DFT results

Q: What does transition-state theory on rev-vdW-DF2//r²SCAN+rVV10 give for the reaction O-H* + Hf(NMe2)4 → O-Hf(NMe2)3* + HNMe2 (Hf(NMe2)4 = tetrakis(dimethylamido)hafnium) at a full inhibitor layer of CF3COOH (bound by CF3COOH + OH* → C2O2F3* + H2O; 4.2 per nm²), less one molecule per cell, on amorphous HfO2 surface with an OH density of 6.7 nm⁻² (1.19 nm² surface unit cell, gas-phase pressure of 10 Pa) (remark: not checked against measurements; from a constrained structure, not a true saddle; one patch of a glass that a learned potential made; with estimated vibrations)?
A: The log10(net TOF / s⁻¹) at 150 °C, without competing reactions is -5.6, the log10(net TOF / s⁻¹) at 250 °C, without competing reactions is -5.5 and the log10(net TOF / s⁻¹) at 350 °C, without competing reactions is -5.5.

Task: estimate the transition-state theory on optB88-vdW//r²SCAN+rVV10 result for the reaction SiMe2(nBu)(NMe2) → C8H20NSi* + H* (by C-H scission, with the H going to the surface's N; SiMe2(nBu)(NMe2) = butyl(dimethylamino)dimethylsilane) on bare TiN(100) (1.16 nm² cell, gas at 10 Pa) (remark: r2SCAN+rVV10 missed its lab check on sticking probabilities; crowded by its periodic images; the product can fall back, so it assumes a further step that takes 1 s; with estimated vibrations).
Answer: log10(net TOF / s⁻¹) at 150 °C, without competing reactions -10.7, log10(net TOF / s⁻¹) at 250 °C, without competing reactions -11.3, log10(net TOF / s⁻¹) at 350 °C, without competing reactions -12.3 and log10(net TOF / s⁻¹) at 450 °C, without competing reactions -13.0

Q: What does transition-state theory on rev-vdW-DF2//r²SCAN+rVV10 give for the reaction [C5H7O2]* + Ru(tmm)(CO)3 → [C5H7O2]Ru(tmm)(CO)2* + CO (Ru(tmm)(CO)3 = tricarbonyl(trimethylenemethane)ruthenium) at a full inhibitor layer of acetylacetone (enol) (bound by Hacac + NH2* → C5H7O2* + NH3; 3.4 per nm²) on NH2/NH-terminated amorphous Si3N4 (4.3 NH2/nm², 4.3 NH/nm²) (1.16 nm² surface unit cell, gas-phase pressure of 10 Pa) (remark: not checked against measurements; from a constrained structure, not a true saddle; its edge-sharing tetrahedra may be unusually reactive; one patch of a glass that a learned potential made; the slab has a lower form; with estimated vibrations)?
A: The log10(net TOF / s⁻¹) at 150 °C, without competing reactions is -17.9, the log10(net TOF / s⁻¹) at 250 °C, without competing reactions is -14.5 and the log10(net TOF / s⁻¹) at 350 °C, without competing reactions is -12.2.

Task: estimate the transition-state theory on HSE06-D3(BJ)//r²SCAN+rVV10 result for the reaction PH3 → PH2* + H* (with the H going to the surface's O, opening one of the surface's Si-O bonds) on dehydrated surface of amorphous SiO2 bearing strained, exposed Si centers and 1.4 free OH groups per square nanometer (1.45 nm² surface unit cell, gas-phase pressure of 10 Pa) (remark: r2SCAN+rVV10 missed its lab check on sticking probabilities; one patch of a glass that a learned potential made; the product can fall back, so it assumes a further step that takes 1 s; the slab has a lower form).
Answer: log10(net TOF / s⁻¹) at 150 °C, without competing reactions -3.1, log10(net TOF / s⁻¹) at 250 °C, without competing reactions -2.3, log10(net TOF / s⁻¹) at 350 °C, without competing reactions -2.0 and log10(net TOF / s⁻¹) at 450 °C, without competing reactions -3.0